{"compound": "ScAg3In", "space_group": "Cmcm", "method": "r2SCAN meta-GGA", "elastic tensor component C44 [GPa]": 55.6, "elastic tensor component C55 [GPa]": 2.7, "elastic tensor component C66 [GPa]": 50.1}